First-principles data

With r2SCAN meta-GGA, we obtain for an In atom (bonded to 4 O; 3.70 Å from the defect) at an O vacancy holding one H (charge +1; as H on metal; the missing O was bonded to 2 In and 1 Ga; nearest metals Ga at 1.9 Å, In at 2.1 Å, In at 2.7 Å, In at 3.5 Å and In at 3.6 Å) in amorphous InGaZnO4 (remark: not checked against measurements; a learned potential made the glass; without the cell's charged background, about 0.2 eV higher per unit of positive charge; with the core hole its sign may differ) an initial-state In 1s core-level shift (CLS) from the mean In binding energy in the defect-free film of 0.70 eV and an initial-state chemical shift of the In 1s XPS binding energy from the same atom's defect-free value of 0.10 eV.
Calculations on an In atom (bonded to 6 O; 2.59 Å from the defect) at interstitial H (charge -1; as a hydroxyl; nearest metals Zn at 2.5 Å, Zn at 2.6 Å, In at 2.6 Å, In at 2.6 Å and In at 2.8 Å) in indium zinc oxide (amorphous, 2 In per 1 Zn) with r2SCAN meta-GGA (remark: not checked against measurements; a learned potential made the glass; it may ionize in a larger cell; metals trap two of the electrons, and in HSE06 such forms are almost never as stable as charge +1; includes a lasting rearrangement of the glass; without the cell's charged background, about 0.2 eV higher per unit of positive charge; with the core hole its sign may differ) yield an initial-state In 1s core-level shift (CLS) from the mean In binding energy in the defect-free film of 0.21 eV and an initial-state chemical shift of the In 1s XPS binding energy from the same atom's defect-free value of 0.02 eV.
With r2SCAN meta-GGA, we obtain for an In atom (bonded to 6 O; 2.71 Å from the defect) at interstitial H (charge -1; as H on metal; nearest metals Ga at 1.8 Å, In at 2.0 Å, In at 2.7 Å, In at 3.0 Å and Ga at 3.0 Å) in a-InGaZnO (In:Ga:Zn = 2:2:1) (remark: not checked against measurements; a learned potential made the glass; usually not the lowest form at this charge; without the cell's charged background, about 0.2 eV higher per unit of positive charge; with the core hole its sign may differ) an initial-state In 1s core-level shift (CLS) from the mean In binding energy in the defect-free film of 0.10 eV and an initial-state chemical shift of the In 1s XPS binding energy from the same atom's defect-free value of 0.11 eV.
With r2SCAN meta-GGA, we obtain for an In atom (bonded to 5 O; 3.53 Å from the defect) at interstitial H (charge +1; as a hydroxyl; nearest metals In at 2.8 Å, Ga at 2.9 Å, In at 2.9 Å, In at 3.1 Å and In at 3.1 Å) in indium gallium oxide (amorphous, 3 In per 1 Ga) (remark: not checked against measurements; a learned potential made the glass; includes a lasting rearrangement of the glass; without the cell's charged background, about 0.2 eV higher per unit of positive charge; with the core hole its sign may differ) an initial-state In 1s core-level shift (CLS) from the mean In binding energy in the defect-free film of 0.09 eV and an initial-state chemical shift of the In 1s XPS binding energy from the same atom's defect-free value of 0.08 eV.
With r2SCAN meta-GGA, we obtain for an In atom (neighbours O at 2.08, 2.13, 2.16 and 2.20 Å; H at 1.85 Å; nearest metal Zn at 2.81 Å; 1.85 Å from the defect) at interstitial H (charge -1; as H on metal; nearest metals In at 1.9 Å, Zn at 1.9 Å, Zn at 3.0 Å, In at 3.1 Å and In at 3.3 Å) in a-InGaZnO (In:Ga:Zn = 5:1:6) (remark: not checked against measurements; a learned potential made the glass; usually not the lowest form at this charge; without the cell's charged background, about 0.2 eV higher per unit of positive charge; with the core hole its sign may differ) an initial-state In 1s core-level shift (CLS) from the mean In binding energy in the defect-free film of -0.06 eV and an initial-state chemical shift of the In 1s XPS binding energy from the same atom's defect-free value of -0.19 eV.
With r2SCAN meta-GGA, we obtain for an In atom (with a share of the trapped electrons; neighbours O at 2.15, 2.19, 2.27 and 2.31 Å; nearest metal In at 2.78 Å; 1.77 Å from the defect) at an O vacancy holding one H (charge -1; as H on metal; the missing O was bonded to 3 In; nearest metals In at 1.8 Å, In at 2.0 Å, In at 2.5 Å, Zn at 2.6 Å and In at 3.6 Å) in a-InGaZnO (In:Ga:Zn = 3:1:1) (remark: not checked against measurements; a learned potential made the glass; metals trap two of the electrons, and in HSE06 such forms are almost never as stable as charge +1; without the cell's charged background, about 0.2 eV higher per unit of positive charge; with the core hole its sign may differ) an initial-state In 1s core-level shift (CLS) from the mean In binding energy in the defect-free film of 0.32 eV and an initial-state chemical shift of the In 1s XPS binding energy from the same atom's defect-free value of 0.21 eV.
Calculations on an In atom (bonded to 5 O; 3.70 Å from the defect) at interstitial H (charge -1; as a hydroxyl; nearest metals Ga at 2.5 Å, In at 2.6 Å, In at 2.7 Å, Ga at 2.8 Å and In at 3.1 Å) in a-InGaZnO (In:Ga:Zn = 4:1:1) with r2SCAN meta-GGA (remark: not checked against measurements; a learned potential made the glass; metals trap two of the electrons, and in HSE06 such forms are almost never as stable as charge +1; includes a lasting rearrangement of the glass; without the cell's charged background, about 0.2 eV higher per unit of positive charge; with the core hole its sign may differ) yield an initial-state In 1s core-level shift (CLS) from the mean In binding energy in the defect-free film of 0.25 eV and an initial-state chemical shift of the In 1s XPS binding energy from the same atom's defect-free value of 0.25 eV.
Calculations on an In atom (bonded to 6 O; 3.69 Å from the defect) at an O vacancy holding two H (charge 0; as two H on metals; the missing O was bonded to 2 In, 1 Ga and 1 Zn; nearest metals In at 2.1 Å, In at 2.1 Å, Ga at 2.3 Å, Zn at 2.8 Å and Ga at 3.3 Å) in a-InGaZnO (In:Ga:Zn = 3:1:2) with r2SCAN meta-GGA (remark: not checked against measurements; a learned potential made the glass; includes a lasting rearrangement of the glass; with the core hole its sign may differ) yield an initial-state In 1s core-level shift (CLS) from the mean In binding energy in the defect-free film of -0.04 eV and an initial-state chemical shift of the In 1s XPS binding energy from the same atom's defect-free value of 0.18 eV.